LaOs2Hg2C in P4/mmm was studied in HSE06, where its mean density of states in a window of roughly ±0.2 eV centred on EF equals 0.475 states/eV per atom, its arithmetic mean of the Voigt and Reuss shear moduli equals 86.73 GPa, its E_VRH equals 222.8 GPa, its elastic constant C11 equals 359.9 GPa, its elastic constant C12 equals 108.1 GPa and its elastic constant C13 equals 112.4 GPa. Within MS2, CdPb3Se4 in P4/mmm (uniaxially strained by -4.5% along [110], zero transverse strain) is found to have a mean density of states in a window of roughly ±0.2 eV centred on EF of 0.028 states/eV per atom. Within r2SCAN, NpSb2 (neptunium diantimonide) in P4/nmm (remark: not the ground state) is found to have a mean density of states in a window of roughly ±0.2 eV centred on EF of 0.724 states/eV per atom, a spin polarization near the Fermi level of 22.78 % and a maximum site-projected spin moment of 3.470 μ_B. As measured, NpSb2 (LaSb2 type, Cmce) has an ordered moment of 1.9 μB (for Np). ordered HgSe0.5Te0.5 in Pmmn was studied in WC, where its mean density of states in a window of roughly ±0.2 eV centred on EF equals 0.538 states/eV per atom. Al5AgCo4 in P4/mmm was studied in HSE03, where its mean density of states in a window of roughly ±0.2 eV centred on EF equals 0.283 states/eV per atom, its spin polarization near the Fermi level equals -7.37 % and its maximum site-projected spin moment equals 1.201 μ_B. Within rSCAN, Sc2Al in P63/mmc is found to have a mean density of states in a window of roughly ±0.2 eV centred on EF of 1.209 states/eV per atom. Pt5Cr in P4/mmm (under biaxial strain of +1% in the (001) plane, other dimensions fixed) was studied in LDA, where its mean density of states in a window of roughly ±0.2 eV centred on EF equals 1.327 states/eV per atom. PtRu4 in Immm (at the lattice parameters of Ru4Ni) was studied in PBEsol, where its mean density of states in a window of roughly ±0.2 eV centred on EF equals 0.800 states/eV per atom. Np2KSe6 in Immm was studied in r2SCAN-L, where its mean density of states in a window of roughly ±0.2 eV centred on EF equals 0.425 states/eV per atom, its spin polarization near the Fermi level equals 77.37 % and its maximum site-projected spin moment equals 3.202 μ_B. Within PBEsol, WTiZr2Si4 in Pm is found to have a mean density of states in a window of roughly ±0.2 eV centred on EF of 0.535 states/eV per atom. SnIn2Ni5 in I4/mmm was studied in r2SCAN (remark: doubtful), where its mean density of states in a window of roughly ±0.2 eV centred on EF equals 0.578 states/eV per atom. Al4MgSr in P6/mmm (at the lattice parameters of SrMgGa4) was studied in r2SCAN, where its mean density of states in a window of roughly ±0.2 eV centred on EF equals 0.360 states/eV per atom. PdAu3Sn6 in P3m1 was studied in PBEsol, where its mean density of states in a window of roughly ±0.2 eV centred on EF equals 0.413 states/eV per atom. Within r2SCAN, Ti3Sn in Pm-3m (-1.6% biaxial strain in the (001) plane) (remark: doubtful: the average over energy may be far from the value at the Fermi level itself, and can even change the other way) is found to have a mean density of states in a window of roughly ±0.2 eV centred on EF of 1.210 states/eV per atom. Within PBEsol, TiMo7 in Cmmm (-3% biaxial strain in the (100) plane) is found to have a mean density of states in a window of roughly ±0.2 eV centred on EF of 0.687 states/eV per atom, an energy difference ΔE with respect to the unstrained lattice of 43.91 meV/atom and an average in-plane normal stress (+ tensile, − compressive) of -15.24 GPa. Within PBEsol, NbS (niobium monosulfide) in I4_1md is found to have a mean density of states in a window of roughly ±0.2 eV centred on EF of 0.553 states/eV per atom, a mean magnitude of the group velocity on the Fermi surface of 4.714 10⁵ m/s, an arithmetic mean of the Voigt and Reuss shear moduli of 105.2 GPa, an E_VRH of 268.6 GPa, an energy relative to the NiAs-type phase of 5.49 meV/atom and a VRH Poisson's ratio of 0.277. Within LDA, ScAuGa in P-6m2 is found to have a mean density of states in a window of roughly ±0.2 eV centred on EF of 0.656 states/eV per atom and a mean magnitude of the group velocity on the Fermi surface of 4.502 10⁵ m/s. Within HISS, Ti2Ni2Au in P4/mbm is found to have a mean density of states in a window of roughly ±0.2 eV centred on EF of 0.342 states/eV per atom. AgIr5 in P4/mmm was studied in WC, where its mean density of states in a window of roughly ±0.2 eV centred on EF equals 0.918 states/eV per atom. Within PBEsol, Ni7Si in Fm-3m (+2.4% axial strain in the [111] direction) is found to have a mean density of states in a window of roughly ±0.2 eV centred on EF of 1.276 states/eV per atom, a spin polarization near the Fermi level of -63.60 %, a maximum site-projected spin moment of 0.602 μ_B, an energy difference ΔE with respect to the unstrained lattice of 5.908 meV/atom and a uniaxial stress (+ tensile, − compressive) of 7.817 GPa. Within v2-sregTM, AlMo2Ti3 in P4/mmm is found to have a mean density of states in a window of roughly ±0.2 eV centred on EF of 1.012 states/eV per atom. Within r2SCAN, Cr3SiP in Cmcm is found to have a mean density of states in a window of roughly ±0.2 eV centred on EF of 0.949 states/eV per atom. Within SOGGA, Ga5Cu2Ag in Cm (at the lattice parameters of AgCu2Al5) is found to have a mean density of states in a window of roughly ±0.2 eV centred on EF of 0.308 states/eV per atom. Ru6MoCr in P-6m2 (+1% axial strain in the [11-20] direction) was studied in r2SCAN, where its mean density of states in a window of roughly ±0.2 eV centred on EF equals 1.045 states/eV per atom, its energy difference ΔE with respect to the unstrained lattice equals 1.807 meV/atom and its uniaxial stress (+ tensile, − compressive) equals 4.141 GPa. Within r2SCAN-L, CoRu2Au in P4/mmm is found to have a mean density of states in a window of roughly ±0.2 eV centred on EF of 1.376 states/eV per atom, a mean magnitude of the group velocity on the Fermi surface of 2.859 10⁵ m/s, a spin polarization near the Fermi level of -14.39 % and a maximum site-projected spin moment of 1.187 μ_B. Within r2SCAN, AlAgNiHf in F-43m is found to have a mean density of states in a window of roughly ±0.2 eV centred on EF of 0.457 states/eV per atom and a mean magnitude of the group velocity on the Fermi surface of 3.318 10⁵ m/s. Within LAK, Ni2PtPdW2 in P4mm is found to have a mean density of states in a window of roughly ±0.2 eV centred on EF of 0.774 states/eV per atom. Within BEEF-vdW, Ni2SrSb2 in I4/mmm is found to have a mean density of states in a window of roughly ±0.2 eV centred on EF of 0.521 states/eV per atom. FeNi2Ga in P4/mmm (at 2.5 GPa) was studied in r2SCAN, where its mean density of states in a window of roughly ±0.2 eV centred on EF equals 0.499 states/eV per atom, its mean magnitude of the group velocity on the Fermi surface equals 3.905 10⁵ m/s, its spin polarization near the Fermi level equals -29.16 % and its maximum site-projected spin moment equals 2.958 μ_B. Within sX-LDA, PtTa3 in Cmmm (8 GPa) is found to have a mean density of states in a window of roughly ±0.2 eV centred on EF of 0.725 states/eV per atom and a mean magnitude of the group velocity on the Fermi surface of 5.186 10⁵ m/s. Within HSE06, Cu4CdS5 in I-4 is found to have a mean density of states in a window of roughly ±0.2 eV centred on EF of 0.501 states/eV per atom. CrB3 in R-3m (on the lattice of VB3) was studied in LDA, where its mean density of states in a window of roughly ±0.2 eV centred on EF equals 0.396 states/eV per atom.